Simulation summary

Q: What does DFT (LDA) give for WCoPt (Imm2, No. 44) (remark: doubtful: it includes the strain energy of another functional's geometry)?
A: The formation energy is -0.20 eV per atom.

Q: What does DFT (LDA) give for ordered Ag₂Te₀.₅Se₂.₅ (I4/m, No. 87) (remark: doubtful: it includes the strain energy of another functional's geometry)?
A: The formation energy is -0.02 eV per atom.

Task: estimate the DFT-PBEsol result for Nb₂PdAl₃ (P6₃/mmc, No. 194).
Answer: formation energy -0.58 eV per atom

Task: estimate the PET-OMat-S+D3(BJ) (machine-learned potential) result for Ga₃AlP₃As (Pmm2, No. 25).
Answer: formation energy -0.40 eV per atom